crystal	system	method	IP [eV]
CdSe	(110) surface slab, around 8 angstroms thick, outermost selenium swapped out for sulfur	PBE	5.27